Computed values

Crystal	System	Theory	Remark	Result
orthorhombic antipolar Hf0.5Zr0.5O2 (space group No. 61, Pbca) containing aluminum on 6.25% of its cation sites and charge-balancing oxygen vacancies on 1.56% of its O sites	lattice-matched to the polar phase's (001) plane under +2% biaxial strain, own minimum-energy orientation, cation disorder from a single Hf15Zr15Al2O63 SQS	r2SCAN+rVV10	-	cell volume per cation 33.64 Å³; σ∥ (mean in-plane stress, tensile positive) 7.5 GPa
Zn-Si co-doped wurtzite AlN with 12.5% Zn and 12.5% Si on the cation sites	stress-free, one Al36Zn6Si6N48 SQS, homogeneous ferroelectric reversal along the path through the layered-hexagonal nonpolar reference	r2SCAN+rVV10	-	volume per cation at the transition state 19.55 Å³; c/a (TS) 1.273; calculated energy band gap (at the transition state) 2.62 eV
polar Pca2₁ orthorhombic HfO2	(011) growth plane, +2% biaxial strain	r2SCAN+rVV10	-	cell volume per cation 33.91 Å³; mean polar displacement of the anions from their fluorite sites 0.267 angstrom; σ∥ (mean in-plane stress, tensile positive) 7.2 GPa
tetragonal (P42/nmc) HfO2 with Al on 6.25% of the cation sites and compensating vacancies on 1.56% of the O sites	clamped to the polar phase's (001) plane at +3% biaxial strain, in its own lowest orientation, one quasi-random Hf30Al2O63 cell	r2SCAN+rVV10	the tetragonal cell is distorted, and is tetragonal only on average	cell volume per cation 34.51 Å³; σ∥ (mean in-plane stress, tensile positive) 8.0 GPa
tetragonal (P42/nmc) Hf0.5Zr0.5O2:Sc,F with Sc at a cation-site fraction of 6.25% and F at an anion-site fraction of 3.12%	relaxed lattice parameters and positions (zero stress), one Hf15Zr15Sc2O62F2 SQS, no configurational averaging	r2SCAN+rVV10	-	cell volume per cation 33.35 Å³
Hf0.5Zr0.5O2, antipolar o-phase (Pbca), W on 12.5% and compensating vacancies on 6.25% of cation sites	relaxed lattice parameters and positions (zero stress), one Zr14Hf12W4O64 SQS, no configurational averaging	r2SCAN+rVV10	-	cell volume per cation 32.89 Å³
w-AlN:La with La at 8.33% of cation sites, located in every other (0001) cation plane	Al44La4N48 periodic cell, no epitaxial constraint, relaxed lattice	r2SCAN+rVV10	-	cell volume per cation 22.22 Å³; ratio of lattice constants c/a 1.604; ⟨u⟩ 0.3812
polar orthorhombic (Pca21) Hf0.5Zr0.5O2 with In on 12.5% of the cation sites and Ta on 12.5% of the cation sites	stress-free, one Hf12Zr12In4Ta4O64 SQS, homogeneous ferroelectric reversal along the tetragonal-mediated path	r2SCAN+rVV10	-	volume per cation at the transition state 33.65 Å³; calculated energy band gap (at the transition state) 4.26 eV
polar orthorhombic (Pca21) Hf0.5Zr0.5O2 with Ca on 6.25% of the cation sites and Nb on 12.5% of the cation sites	stress-free, one quasi-random Hf13Zr13Nb4Ca2O64 cell, uniform polarization reversal with oxygen crossing the cation planes, through Pbcm	r2SCAN+rVV10	-	volume per cation at the transition state 32.88 Å³; calculated energy band gap (at the transition state) 3.21 eV
rock salt ZnO with Mg on 66.7% of the cation sites	stress-free, one quasi-random Mg32Zn16O48 cell	r2SCAN+rVV10	-	cell volume per cation 18.73 Å³
Hf0.5Zr0.5O2:(Y,F) in the polar Pca2₁ phase, 6.25% cation-site Y and 3.12% anion-site F	unstressed, one Hf15Zr15Y2O62F2 SQS, +P to −P along the lowest unconstrained path located, 32 f.u. switched	r2SCAN+rVV10	-	volume per cation at the transition state 33.61 Å³; calculated energy band gap (at the transition state) 4.62 eV
wurtzite GaN alloyed with Sb at 25% of the cation sites	relaxed lattice parameters and positions (zero stress), one Ga36Sb12N48 SQS, no configurational averaging	r2SCAN+rVV10	-	cell volume per cation 25.15 Å³; ratio of lattice constants c/a 1.600; ⟨u⟩ 0.3783
polar orthorhombic ZrO2 (space group 29) with cation-site Er at 6.25% and compensating O vacancies on 1.56% of the O sublattice	(001) film, εxx = εyy = -2%, single SQS cell (Zr30Er2O63)	r2SCAN+rVV10	-	cell volume per cation 33.32 Å³; mean polar displacement of the anions from their fluorite sites 0.284 angstrom; σ∥ (mean in-plane stress, tensile positive) -9.4 GPa
wurtzite GaN	stress-free, uniform polarization reversal through the layered hexagonal structure	r2SCAN+rVV10	-	volume per cation at the transition state 22.22 Å³; c/a (TS) 1.428; calculated energy band gap (at the transition state) 1.92 eV
Y/Ta-codoped Hf0.5Zr0.5O2 in the antipolar Pbca phase, 6.25 cation% Y and 6.25 cation% Ta	relaxed lattice parameters and positions (zero stress), one Hf14Zr14Y2Ta2O64 SQS, no configurational averaging	r2SCAN+rVV10	-	cell volume per cation 33.41 Å³
Mg-Hf co-doped wurtzite GaN with 12.5% Mg and 12.5% Hf on the cation sites	relaxed lattice parameters and positions (zero stress), one Ga36Mg6Hf6N48 SQS, no configurational averaging	r2SCAN+rVV10	-	cell volume per cation 23.85 Å³; ratio of lattice constants c/a 1.596; ⟨u⟩ 0.3823